First-principles data

Compound & Method & Remark & σ$_{GB}$ (grain boundary energy) [J m⁻²] \\
\hline
[010](103) symmetric tilt grain boundary in C11b-type WSi$_2$ & GGA-PBEsol & not checked against measurements & 0.827 \\